Relaxed structures from a DFT study of Be on Mg's site in MgZnO2 (Pmc21)

They can include metastable forms and reference structures, such as a clean host or a free molecule. Learned potentials proposed many of the starting structures, and made any amorphous part.

A periodic cell (BeMg15O32Zn16), relaxed in r2SCAN with forces of up to 0.19 eV/Å left:
64
Lattice="-6.5291 5.614 5.1527 -6.5291 5.614 -5.1527 -6.5291 -5.614 5.1527" pbc="T T T"
Mg -9.794 4.658 -2.565
Mg -6.527 4.715 -2.649
O -8.132 3.779 -2.005
O -4.921 3.779 -2.006
O -9.766 6.546 -1.989
Mg -9.862 0.95 -0.004
Mg -3.19 0.949 -0.005
Mg -6.526 0.971 0.008
Zn -11.475 3.681 0.004
Zn -8.148 3.764 -0.002
Zn -4.906 3.765 -0.003
Mg -9.798 6.58 0.001
Zn -11.447 9.426 0.001
O -11.638 1.733 0.502
O -13.055 10.548 0.511
O -8.201 1.864 0.571
O -4.85 1.865 0.571
O -13.056 4.712 0.615
O -9.83 4.674 0.579
O -11.434 7.524 0.576
O -6.527 4.709 0.675
Zn -14.64 1.841 2.515
Zn -11.47 1.84 2.515
Mg -9.788 -0.955 2.587
Mg -6.526 -0.954 2.56
Zn -8.17 1.883 2.57
Zn -4.882 1.883 2.569
Mg -9.804 4.65 2.561
Mg -13.055 4.66 2.59
Zn -14.687 7.496 2.579
Zn -11.423 7.496 2.579
Mg -6.526 4.704 2.664
O -14.683 3.72 3.146
O -11.426 3.719 3.146
O -8.152 -1.86 3.167
O -4.9 -1.861 3.169
O -13.055 0.914 3.227
O -9.815 0.932 3.164
O -6.526 0.925 3.16
O -8.166 3.765 3.166
O -4.886 3.765 3.165
O -16.314 6.524 3.173
O -13.055 6.536 3.184
O -9.795 6.525 3.173
Be -6.526 -4.663 5.114
Mg -6.526 0.97 5.143
Zn -8.106 -1.933 5.156
Mg -13.055 0.952 5.173
Mg -9.783 0.966 5.155
Zn -14.693 3.723 5.151
Zn -11.418 3.723 5.151
Zn -8.134 3.813 5.155
O -7.943 -3.881 5.654
O -9.751 -0.94 5.731
O -8.147 1.91 5.729
O -13.055 4.695 5.735
O -14.684 1.844 5.792
O -11.427 1.843 5.792
O -16.311 4.699 5.764
O -9.799 4.698 5.764
Mg -9.777 -0.964 7.713
Zn -14.656 1.851 7.79
Zn -11.455 1.851 7.791
O -13.055 0.935 8.575

A periodic cell (BeMg15O32Zn16, charge +2), relaxed in r2SCAN with forces of up to 0.13 eV/Å left:
64
Lattice="-6.5291 5.614 5.1527 -6.5291 5.614 -5.1527 -6.5291 -5.614 5.1527" pbc="T T T"
Mg -6.485 4.75 -2.531
O -8.12 3.795 -2.056
O -4.9 3.777 -1.996
O -9.788 6.558 -2.001
Zn -11.449 4.138 -0.128
Mg -9.796 0.85 -0.017
Mg -6.542 0.991 -0.007
Mg -3.249 0.981 -0.024
Zn -4.917 3.747 0.003
Zn -8.125 3.764 -0.047
Mg -9.774 6.647 -0.021
Zn -11.256 9.365 -0.026
O -8.236 1.882 0.553
O -4.887 1.868 0.582
O -13.075 4.734 0.623
O -9.777 4.729 0.554
O -11.452 7.527 0.577
O -12.533 -0.248 0.654
O -11.777 1.091 0.66
O -6.534 4.703 0.665
Mg -6.54 -0.94 2.526
Zn -14.664 1.85 2.514
Zn -8.164 1.857 2.534
Mg -9.804 4.684 2.524
Mg -9.763 -0.969 2.606
Mg -3.25 -0.931 2.562
Zn -4.908 1.887 2.565
Mg -13.061 4.67 2.599
Mg -6.533 4.701 2.64
Zn -14.714 7.492 2.615
Zn -11.449 7.501 2.587
Zn -11.475 1.814 2.71
O -14.683 3.721 3.126
O -11.41 3.714 3.104
O -8.128 -1.852 3.186
O -4.895 -1.86 3.158
O -9.802 0.927 3.183
O -6.54 0.924 3.17
O -8.173 3.766 3.158
O -4.91 3.775 3.19
O -16.353 6.519 3.183
O -13.077 6.545 3.173
O -9.82 6.531 3.164
O -13.1 0.944 3.284
Be -6.721 -4.548 4.965
Zn -8.552 3.555 5.013
Mg -6.563 1.014 5.142
Zn -14.626 3.706 5.116
Zn -11.47 3.726 5.129
Zn -8.134 -1.907 5.151
Mg -9.827 0.883 5.177
Mg -13.076 0.956 5.221
O -7.992 -3.867 5.633
O -13.041 4.721 5.714
O -9.835 4.727 5.748
O -9.77 -0.98 5.752
O -14.682 1.865 5.796
O -11.427 1.858 5.785
O -8.207 1.856 5.758
O -16.21 4.654 5.793
Mg -9.787 -0.979 7.715
Zn -11.464 1.848 7.776
Zn -14.723 1.891 7.762
O -13.109 0.953 8.537

A periodic cell (BeMg39O80Zn40), relaxed in r2SCAN:
160
Lattice="13.0582 0 0 6.5291 5.614 -10.3053 6.5291 11.228 5.1527" pbc="T T T"
Mg 6.529 4.721 -7.786
Zn 8.109 7.458 -7.779
Zn 18.008 7.457 -7.78
Mg 9.794 4.658 -7.723
Mg 13.058 4.655 -7.717
Mg 16.322 4.658 -7.722
Zn 11.418 7.485 -7.736
Zn 14.699 7.486 -7.737
Mg 9.785 10.26 -7.727
Mg 13.057 10.271 -7.724
Mg 16.331 10.259 -7.727
Mg 19.586 10.265 -7.723
O 9.768 6.544 -7.154
O 16.348 6.544 -7.154
O 17.958 9.336 -7.155
O 21.215 9.338 -7.155
O 6.529 6.534 -7.067
O 13.058 6.538 -7.137
O 11.424 9.366 -7.139
O 14.691 9.367 -7.14
O 13.056 12.145 -7.124
O 16.321 12.136 -7.125
O 19.587 12.137 -7.119
O 22.851 12.137 -7.126
Zn 4.911 3.753 -5.163
Zn 8.149 3.752 -5.165
Mg 9.785 6.577 -5.17
Mg 13.057 6.573 -5.159
Mg 16.329 6.577 -5.171
Zn 8.164 9.357 -5.155
Zn 17.946 9.357 -5.155
Mg 13.058 12.204 -5.151
Zn 11.426 3.731 -5.122
Zn 14.688 3.731 -5.122
Mg 6.529 6.577 -5.113
Zn 11.42 9.365 -5.146
Zn 14.688 9.364 -5.147
Mg 16.311 12.206 -5.149
Mg 19.588 12.187 -5.148
Mg 22.864 12.206 -5.15
Zn 14.656 15.04 -5.143
Zn 17.951 14.978 -5.146
Zn 21.218 14.978 -5.146
Zn 24.509 15.04 -5.142
O 9.789 4.701 -4.56
O 16.326 4.7 -4.56
O 11.421 7.478 -4.572
O 14.692 7.477 -4.573
O 19.585 10.308 -4.555
O 11.439 13.14 -4.564
O 14.677 13.14 -4.565
O 17.954 13.093 -4.557
O 21.221 13.093 -4.556
O 13.055 16.154 -4.629
O 6.53 4.699 -4.533
O 13.057 4.701 -4.545
O 8.169 7.485 -4.545
O 17.946 7.484 -4.546
O 9.791 10.327 -4.543
O 13.055 10.326 -4.55
O 16.319 10.326 -4.545
O 16.32 15.923 -4.54
O 19.585 15.926 -4.538
O 22.849 15.924 -4.538
Zn 4.895 1.868 -2.563
Zn 8.169 1.868 -2.564
Mg 6.529 4.656 -2.565
Mg 9.796 4.652 -2.58
Mg 13.057 4.659 -2.572
Mg 16.318 4.652 -2.58
Zn 8.164 7.488 -2.557
Zn 11.418 7.484 -2.578
Zn 14.689 7.484 -2.579
Zn 17.945 7.488 -2.558
Mg 9.789 10.281 -2.563
Mg 13.058 10.275 -2.573
Mg 16.326 10.281 -2.565
Mg 19.587 10.269 -2.582
Zn 11.437 13.11 -2.566
Zn 14.692 13.111 -2.567
Zn 17.961 13.1 -2.567
Zn 21.227 13.1 -2.566
Zn 11.465 1.846 -2.508
Zn 14.656 1.847 -2.507
O 11.429 3.746 -1.984
O 14.685 3.747 -1.98
O 4.893 3.753 -1.984
O 8.165 3.753 -1.983
O 6.526 6.532 -1.965
O 9.795 6.523 -1.965
O 13.055 6.533 -1.975
O 16.315 6.524 -1.967
O 8.156 9.374 -1.967
O 11.424 9.368 -1.989
O 14.692 9.368 -1.99
O 17.959 9.374 -1.969
O 13.063 12.148 -1.97
O 19.593 12.141 -1.966
O 9.802 12.157 -1.956
O 16.325 12.157 -1.957
O 11.45 15.003 -2.01
O 14.667 15.004 -2.011
O 17.953 14.979 -1.967
O 21.221 14.979 -1.966
Mg 3.189 0.945 0.006
Mg 9.87 0.945 0.006
Be 13.058 0.948 -0.031
Mg 6.53 0.961 0.01
Zn 4.887 3.739 0.001
Zn 8.175 3.739 0.003
Zn 11.477 3.671 0.005
Zn 14.641 3.67 0.011
Mg 9.804 6.542 0.009
Mg 16.313 6.541 0.007
Mg 6.529 6.56 0.008
Mg 13.058 6.56 0
Zn 8.149 9.357 0.029
Zn 11.427 9.353 0.005
Zn 14.696 9.353 0.004
Zn 17.97 9.359 0.027
Mg 9.788 12.188 0.025
Mg 13.061 12.186 0.006
Mg 16.334 12.188 0.024
Mg 19.59 12.176 0.001
O 1.422 1.734 0.514
O 11.637 1.736 0.513
O 4.856 1.847 0.577
O 8.204 1.847 0.577
O 3.226 4.649 0.602
O 9.835 4.65 0.602
O 6.53 4.681 0.604
O 13.059 4.688 0.612
O 8.168 7.461 0.593
O 11.428 7.468 0.592
O 14.69 7.468 0.591
O 17.948 7.463 0.592
O 9.795 10.307 0.609
O 13.061 10.309 0.605
O 16.325 10.309 0.609
O 11.427 13.097 0.592
O 14.695 13.097 0.591
O 17.976 13.077 0.641
O 21.203 13.077 0.643
O 19.588 10.326 0.67
Zn 4.895 7.489 2.585
Zn 8.16 7.489 2.586
Zn 11.427 7.479 2.581
Zn 14.687 7.479 2.58
Mg 9.795 10.268 2.581
Mg 13.059 10.272 2.579
Mg 16.321 10.269 2.581
Mg 6.529 10.313 2.661
O 8.161 9.37 3.176
O 11.428 9.363 3.168
O 14.689 9.362 3.168
O 17.954 9.37 3.176
O 9.788 12.14 3.187
O 13.06 12.144 3.187
O 16.331 12.14 3.187
O 19.588 12.154 3.422

A periodic cell (BeMg15O32Zn16), relaxed in HSE06:
64
Lattice="-6.5291 5.614 5.1527 -6.5291 5.614 -5.1527 -6.5291 -5.614 5.1527" pbc="T T T"
Mg -9.795 4.66 -2.567
Mg -6.526 4.721 -2.648
O -8.132 3.779 -2.005
O -4.92 3.779 -2.005
O -9.768 6.548 -1.991
Mg -9.859 0.944 -0.006
Mg -3.193 0.945 -0.006
Mg -6.527 0.966 0.006
Zn -11.478 3.683 0.001
Zn -8.149 3.762 -0.003
Zn -4.903 3.762 -0.002
Mg -9.798 6.579 0.002
Zn -11.443 9.426 -0.001
O -11.632 1.738 0.508
O -13.055 10.543 0.506
O -8.2 1.867 0.574
O -4.853 1.866 0.574
O -13.055 4.71 0.611
O -9.831 4.67 0.577
O -11.435 7.525 0.579
O -6.526 4.706 0.668
Zn -14.638 1.841 2.52
Zn -11.472 1.84 2.52
Mg -9.786 -0.954 2.586
Mg -6.526 -0.952 2.56
Zn -8.169 1.885 2.57
Zn -4.883 1.885 2.57
Mg -13.055 4.661 2.588
Mg -9.806 4.651 2.561
Zn -14.686 7.499 2.579
Zn -11.424 7.499 2.579
Mg -6.526 4.698 2.661
O -14.683 3.719 3.148
O -11.428 3.719 3.148
O -8.152 -1.861 3.17
O -4.901 -1.861 3.17
O -13.055 0.918 3.227
O -9.814 0.935 3.161
O -6.526 0.928 3.157
O -8.167 3.765 3.166
O -4.885 3.764 3.167
O -16.313 6.527 3.17
O -13.055 6.539 3.179
O -9.797 6.527 3.17
Be -6.526 -4.659 5.113
Mg -6.526 0.97 5.142
Zn -8.104 -1.931 5.154
Mg -13.055 0.952 5.173
Mg -9.783 0.965 5.154
Zn -14.692 3.72 5.152
Zn -11.418 3.719 5.151
Zn -8.138 3.812 5.152
O -7.949 -3.876 5.661
O -9.751 -0.943 5.73
O -8.146 1.912 5.732
O -13.055 4.69 5.734
O -14.683 1.843 5.798
O -11.427 1.843 5.798
O -16.311 4.694 5.761
O -9.8 4.694 5.761
Mg -9.776 -0.963 7.714
Zn -14.659 1.854 7.795
Zn -11.452 1.854 7.795
O -13.055 0.932 8.567

A periodic cell (BeMg15O32Zn16, charge +1, net moment 1 μB), relaxed in HSE06:
64
Lattice="-6.5291 5.614 5.1527 -6.5291 5.614 -5.1527 -6.5291 -5.614 5.1527" pbc="T T T"
Mg -9.792 4.669 -2.566
Mg -6.526 4.672 -2.573
O -8.152 3.76 -2.007
O -4.899 3.76 -2.007
O -9.779 6.545 -1.982
Mg -9.868 0.943 0.008
Mg -3.184 0.943 0.008
Mg -6.525 0.969 0.018
Zn -11.484 3.691 0.01
Zn -8.181 3.743 -0.019
Zn -4.87 3.743 -0.019
Mg -9.826 6.562 -0.003
Zn -11.435 9.424 0.008
Be -13.055 0.953 0.49
O -11.658 1.73 0.554
O -8.208 1.863 0.579
O -4.843 1.863 0.579
O -13.055 4.709 0.611
O -9.838 4.662 0.586
O -6.526 4.681 0.596
O -11.441 7.531 0.585
O -13.055 10.576 0.564
Mg -9.788 -0.944 2.587
Mg -6.526 -0.949 2.573
Zn -14.677 1.864 2.602
Zn -11.432 1.864 2.602
Zn -8.167 1.87 2.569
Zn -4.884 1.87 2.57
Mg -6.526 4.556 2.55
Mg -13.055 4.67 2.586
Mg -9.796 4.657 2.566
Zn -14.672 7.485 2.58
Zn -11.437 7.485 2.58
O -14.687 3.74 3.148
O -11.423 3.74 3.148
O -8.157 -1.864 3.179
O -4.895 -1.864 3.179
O -13.054 0.917 3.188
O -9.801 0.931 3.171
O -6.526 0.93 3.163
O -8.163 3.756 3.177
O -4.888 3.756 3.177
O -16.317 6.533 3.182
O -13.055 6.538 3.193
O -9.792 6.533 3.182
Mg -13.055 0.946 5.149
Mg -6.526 0.972 5.145
Zn -14.689 3.761 5.14
Zn -11.42 3.762 5.14
Zn -8.096 -1.923 5.163
Mg -9.754 0.948 5.15
Zn -8.146 3.811 5.16
O -7.923 -3.884 5.706
O -9.743 -0.952 5.739
O -14.697 1.855 5.726
O -11.412 1.855 5.726
O -8.139 1.917 5.737
O -16.316 4.697 5.766
O -13.055 4.693 5.752
O -9.793 4.697 5.766
Mg -9.784 -0.957 7.719
Zn -14.79 1.926 7.685
Zn -11.319 1.926 7.685
O -13.054 0.939 8.05

A periodic cell (BeMg15O32Zn16, charge +1, net moment 1 μB), relaxed in HSE06 with forces of up to 0.11 eV/Å left:
64
Lattice="-6.5291 5.614 5.1527 -6.5291 5.614 -5.1527 -6.5291 -5.614 5.1527" pbc="T T T"
Mg -6.525 4.709 -2.566
Mg -9.793 4.661 -2.546
O -8.136 3.768 -2.005
O -4.917 3.767 -1.997
O -9.766 6.551 -1.995
Mg -9.869 0.957 -0.012
Mg -6.526 0.969 0.002
Mg -3.186 0.958 -0.011
Zn -11.473 3.703 -0.006
Zn -4.909 3.75 0.009
Zn -8.146 3.754 0.002
Mg -9.787 6.569 -0.003
Zn -11.387 9.347 -0.031
O -11.643 1.746 0.508
O -13.004 10.558 0.521
O -8.205 1.858 0.572
O -4.851 1.855 0.575
O -13.055 4.699 0.615
O -9.824 4.666 0.573
O -11.432 7.506 0.584
O -6.529 4.709 0.666
Zn -14.642 1.849 2.527
Zn -11.468 1.85 2.533
Mg -9.808 4.657 2.55
Mg -9.794 -0.955 2.606
Mg -6.528 -0.951 2.565
Zn -8.162 1.869 2.558
Zn -4.887 1.873 2.564
Mg -13.055 4.661 2.59
Zn -14.69 7.484 2.599
Zn -11.421 7.486 2.593
Mg -6.521 4.714 2.655
O -8.155 -1.854 3.168
O -4.901 -1.857 3.167
O -13.055 0.924 3.224
O -9.811 0.938 3.16
O -6.527 0.927 3.163
O -14.686 3.725 3.158
O -11.421 3.725 3.159
O -8.157 3.767 3.178
O -4.892 3.762 3.173
O -16.322 6.522 3.17
O -13.055 6.538 3.179
O -9.788 6.524 3.171
Be -6.524 -4.525 5.07
Zn -8.109 -1.916 5.149
Mg -6.523 0.951 5.145
Zn -14.686 3.713 5.146
Zn -11.436 3.717 5.149
Zn -8.255 3.701 5.108
Mg -9.801 0.943 5.153
Mg -13.056 0.958 5.173
O -7.938 -3.87 5.658
O -9.757 -0.953 5.727
O -8.151 1.885 5.739
O -13.061 4.69 5.735
O -14.684 1.852 5.794
O -11.426 1.853 5.794
O -16.349 4.692 5.764
O -9.771 4.695 5.767
Mg -9.777 -0.965 7.707
Zn -14.668 1.867 7.785
Zn -11.442 1.865 7.784
O -13.056 0.954 8.566

A periodic cell (BeMg15O32Zn16, charge +2), relaxed in HSE06:
64
Lattice="-6.5291 5.614 5.1527 -6.5291 5.614 -5.1527 -6.5291 -5.614 5.1527" pbc="T T T"
Mg -6.483 4.76 -2.509
O -8.117 3.795 -2.054
O -4.902 3.776 -1.995
O -9.783 6.561 -1.999
Zn -11.448 4.14 -0.133
Mg -9.788 0.835 -0.022
Mg -6.538 0.982 -0.008
Mg -3.248 0.97 -0.027
Zn -4.911 3.741 0.005
Zn -8.133 3.757 -0.042
Mg -9.772 6.634 -0.015
Zn -11.246 9.357 -0.039
O -8.234 1.876 0.553
O -4.885 1.867 0.582
O -13.072 4.734 0.611
O -9.784 4.718 0.559
O -11.451 7.529 0.572
O -12.532 -0.221 0.662
O -11.79 1.073 0.655
O -6.535 4.691 0.66
Mg -6.543 -0.936 2.534
Zn -14.661 1.853 2.521
Zn -8.168 1.857 2.529
Mg -9.809 4.685 2.529
Mg -9.769 -0.964 2.602
Mg -3.246 -0.927 2.559
Zn -4.904 1.884 2.562
Mg -13.062 4.672 2.589
Mg -6.533 4.698 2.638
Zn -14.704 7.496 2.609
Zn -11.451 7.504 2.582
Zn -11.477 1.816 2.735
O -14.684 3.723 3.126
O -11.416 3.714 3.112
O -8.136 -1.851 3.182
O -4.893 -1.858 3.16
O -9.805 0.931 3.183
O -6.541 0.934 3.164
O -8.175 3.762 3.161
O -4.906 3.773 3.187
O -16.347 6.527 3.184
O -13.075 6.546 3.172
O -9.825 6.536 3.162
O -13.1 0.953 3.296
Be -6.73 -4.547 4.957
Zn -8.538 3.559 5.011
Zn -8.134 -1.899 5.142
Mg -6.562 1.014 5.137
Zn -14.624 3.705 5.118
Zn -11.477 3.732 5.137
Mg -13.077 0.949 5.235
Mg -9.825 0.883 5.179
O -7.993 -3.859 5.629
O -9.771 -0.979 5.749
O -13.046 4.714 5.722
O -9.831 4.714 5.743
O -14.684 1.865 5.798
O -11.428 1.859 5.786
O -8.204 1.861 5.753
O -16.213 4.644 5.785
Mg -9.785 -0.97 7.711
Zn -14.73 1.894 7.763
Zn -11.457 1.852 7.777
O -13.112 0.957 8.534

A periodic cell (BeMg15O32Zn16, charge +2), relaxed in DD-RSH-CAM with forces of up to 0.13 eV/Å left:
64
Lattice="-6.5291 5.614 5.1527 -6.5291 5.614 -5.1527 -6.5291 -5.614 5.1527" pbc="T T T"
Mg -6.479 4.765 -2.485
O -8.118 3.803 -2.05
O -4.901 3.782 -1.991
O -9.777 6.557 -1.995
Zn -11.446 4.165 -0.149
Mg -9.775 0.819 -0.032
Mg -6.534 0.976 -0.015
Mg -3.249 0.96 -0.033
Zn -4.905 3.733 0.013
Zn -8.143 3.753 -0.033
Mg -9.765 6.633 -0.014
Zn -11.246 9.36 -0.041
O -8.231 1.862 0.551
O -4.883 1.855 0.581
O -13.072 4.748 0.602
O -9.786 4.731 0.562
O -11.448 7.525 0.567
O -12.528 -0.212 0.677
O -11.792 1.057 0.66
O -6.536 4.689 0.657
Mg -6.549 -0.927 2.532
Mg -3.242 -0.921 2.548
Zn -14.655 1.855 2.529
Zn -8.172 1.853 2.529
Mg -9.817 4.689 2.526
Mg -9.773 -0.963 2.596
Zn -4.899 1.88 2.564
Mg -13.064 4.675 2.575
Mg -6.534 4.693 2.632
Zn -14.699 7.5 2.607
Zn -11.448 7.506 2.582
Zn -11.476 1.813 2.755
O -4.893 -1.841 3.147
O -14.683 3.733 3.124
O -11.422 3.72 3.118
O -8.139 -1.844 3.177
O -9.805 0.923 3.19
O -6.542 0.934 3.167
O -8.184 3.762 3.15
O -4.904 3.775 3.183
O -16.343 6.524 3.186
O -13.072 6.54 3.171
O -9.824 6.532 3.163
O -13.097 0.949 3.307
Be -6.73 -4.556 4.96
Zn -8.549 3.552 4.999
Zn -8.133 -1.891 5.137
Mg -6.566 1.019 5.135
Zn -14.625 3.705 5.123
Zn -11.486 3.735 5.147
Mg -13.078 0.943 5.239
Mg -9.825 0.878 5.179
O -7.99 -3.861 5.624
O -8.209 1.856 5.747
O -13.053 4.72 5.728
O -9.836 4.71 5.738
O -9.772 -0.974 5.752
O -14.681 1.861 5.799
O -11.429 1.852 5.782
O -16.215 4.643 5.783
Mg -9.787 -0.968 7.706
Zn -14.728 1.894 7.771
Zn -11.451 1.858 7.779
O -13.111 0.95 8.542

A periodic cell (BeMg15O32Zn16), relaxed in DD-RSH-CAM:
64
Lattice="-6.5291 5.614 5.1527 -6.5291 5.614 -5.1527 -6.5291 -5.614 5.1527" pbc="T T T"
Mg -9.797 4.668 -2.567
Mg -6.525 4.731 -2.642
O -8.134 3.783 -2.013
O -4.917 3.783 -2.013
O -9.769 6.548 -1.986
Mg -9.855 0.931 -0.007
Mg -3.197 0.932 -0.006
Mg -6.527 0.953 0.004
Zn -11.479 3.691 -0.004
Zn -8.15 3.763 -0.006
Zn -4.902 3.762 -0.005
Mg -9.797 6.572 0.004
Zn -11.44 9.429 -0.005
O -11.627 1.74 0.504
O -13.056 10.541 0.513
O -8.197 1.863 0.569
O -4.856 1.863 0.569
O -13.055 4.71 0.617
O -9.828 4.669 0.585
O -11.436 7.522 0.573
O -6.526 4.704 0.668
Zn -14.637 1.837 2.525
Zn -11.473 1.837 2.524
Mg -9.784 -0.946 2.586
Mg -6.526 -0.943 2.564
Zn -8.17 1.883 2.569
Zn -4.882 1.883 2.57
Mg -16.304 4.659 2.564
Mg -13.056 4.669 2.588
Mg -9.807 4.659 2.564
Zn -14.687 7.497 2.577
Zn -11.423 7.497 2.578
Mg -6.526 4.699 2.659
O -14.682 3.723 3.142
O -11.429 3.723 3.141
O -8.151 -1.858 3.164
O -4.901 -1.858 3.163
O -13.055 0.919 3.233
O -9.813 0.935 3.167
O -6.526 0.931 3.163
O -8.168 3.769 3.159
O -4.884 3.768 3.16
O -16.313 6.529 3.176
O -13.055 6.541 3.183
O -9.797 6.529 3.177
Be -6.526 -4.664 5.114
Zn -8.102 -1.923 5.149
Mg -6.526 0.963 5.142
Zn -8.142 3.815 5.146
Mg -13.055 0.944 5.173
Mg -9.784 0.958 5.157
Zn -14.692 3.722 5.152
Zn -11.419 3.722 5.151
O -7.954 -3.874 5.657
O -9.753 -0.945 5.738
O -8.145 1.908 5.726
O -13.055 4.687 5.743
O -14.68 1.839 5.795
O -11.43 1.84 5.794
O -16.311 4.691 5.767
O -9.799 4.691 5.767
Zn -14.66 1.852 7.798
Zn -11.45 1.852 7.798
O -13.055 0.927 8.569

A periodic cell (BeMg15O32Zn16, charge +1, net moment 1 μB), relaxed in DD-RSH-CAM with forces of up to 0.10 eV/Å left:
64
Lattice="-6.5291 5.614 5.1527 -6.5291 5.614 -5.1527 -6.5291 -5.614 5.1527" pbc="T T T"
Mg -9.787 4.68 -2.568
Mg -6.525 4.679 -2.554
O -8.154 3.763 -2.008
O -4.897 3.763 -2.008
O -9.779 6.544 -1.98
Mg -9.868 0.932 0.007
Mg -3.183 0.932 0.007
Mg -6.525 0.961 0.012
Zn -11.488 3.694 0.01
Zn -8.185 3.738 -0.017
Zn -4.867 3.739 -0.017
Mg -9.827 6.554 -0.007
Zn -11.435 9.427 0.007
Be -13.055 0.947 0.532
O -11.659 1.725 0.571
O -8.209 1.853 0.577
O -4.842 1.853 0.577
O -13.055 4.712 0.613
O -9.84 4.66 0.59
O -6.526 4.673 0.588
O -11.44 7.526 0.58
O -13.055 10.575 0.594
Mg -6.526 4.538 2.528
Mg -9.793 -0.933 2.584
Mg -6.526 -0.949 2.573
Zn -14.675 1.87 2.619
Zn -11.433 1.87 2.619
Zn -8.169 1.864 2.57
Zn -4.883 1.863 2.571
Mg -13.055 4.675 2.582
Mg -9.79 4.665 2.564
Zn -14.667 7.485 2.579
Zn -11.442 7.485 2.579
O -14.69 3.755 3.143
O -11.419 3.754 3.143
O -8.163 -1.857 3.174
O -4.888 -1.857 3.174
O -13.054 0.918 3.201
O -9.801 0.93 3.174
O -6.526 0.924 3.165
O -8.158 3.756 3.171
O -4.893 3.756 3.171
O -16.313 6.535 3.187
O -13.055 6.535 3.195
O -9.796 6.536 3.187
Mg -9.754 0.94 5.146
Mg -6.525 0.968 5.143
Zn -14.687 3.763 5.138
Zn -11.422 3.763 5.138
Zn -8.093 -1.92 5.163
Mg -13.054 0.941 5.155
Zn -8.145 3.813 5.16
O -7.921 -3.888 5.724
O -9.741 -0.954 5.743
O -14.705 1.853 5.712
O -11.405 1.853 5.712
O -8.14 1.912 5.733
O -16.318 4.696 5.77
O -13.055 4.698 5.758
O -9.792 4.696 5.77
Mg -9.791 -0.949 7.717
Zn -14.823 1.945 7.666
Zn -11.285 1.945 7.667
O -13.054 0.93 8.012

A periodic cell (BeMg15O32Zn16, charge +1, net moment 1 μB), relaxed in DD-RSH-CAM with forces of up to 0.14 eV/Å left:
64
Lattice="-6.5291 5.614 5.1527 -6.5291 5.614 -5.1527 -6.5291 -5.614 5.1527" pbc="T T T"
O -6.328 5.038 -4.538
Mg -9.794 4.671 -2.559
Mg -6.517 4.705 -2.489
O -8.143 3.767 -2.014
O -4.898 3.768 -1.988
O -9.759 6.551 -1.999
Zn -11.297 9.305 -0.056
Mg -9.864 0.94 -0.014
Mg -3.184 0.945 -0.013
Mg -6.526 0.956 -0.004
Zn -11.467 3.722 -0.012
Zn -4.902 3.735 0.022
Zn -8.155 3.751 0.005
Mg -9.774 6.555 -0.009
O -11.633 1.769 0.499
O -4.851 1.842 0.571
O -8.202 1.858 0.559
O -13.052 4.705 0.617
O -9.818 4.67 0.576
O -11.425 7.484 0.58
O -6.529 4.711 0.66
Zn -8.163 1.849 2.536
Zn -14.63 1.854 2.527
Zn -11.472 1.858 2.534
Mg -9.814 4.681 2.536
Mg -9.783 -0.949 2.59
Mg -6.527 -0.938 2.571
Zn -4.884 1.863 2.556
Mg -16.302 4.658 2.562
Mg -13.055 4.673 2.583
Zn -14.695 7.476 2.604
Zn -11.416 7.488 2.593
Mg -6.524 4.72 2.655
O -14.68 3.734 3.149
O -11.418 3.741 3.15
O -8.152 -1.845 3.17
O -4.898 -1.848 3.162
O -13.049 0.931 3.24
O -9.816 0.938 3.162
O -6.528 0.936 3.168
O -8.169 3.766 3.162
O -4.892 3.763 3.16
O -16.33 6.522 3.179
O -13.054 6.544 3.177
O -9.782 6.529 3.179
Zn -8.482 3.56 5.031
Be -6.518 -4.455 5.056
Zn -8.109 -1.904 5.149
Mg -6.523 0.942 5.14
Mg -9.829 0.886 5.151
Mg -13.061 0.963 5.186
Zn -14.68 3.73 5.153
Zn -11.476 3.728 5.151
O -7.936 -3.853 5.645
O -9.765 -0.974 5.749
O -8.179 1.831 5.735
O -11.423 1.849 5.788
O -14.687 1.852 5.794
O -16.32 4.696 5.77
O -13.067 4.7 5.753
O -9.804 4.691 5.767
Zn -14.67 1.876 7.787
Zn -11.439 1.87 7.787
O -13.057 0.96 8.577
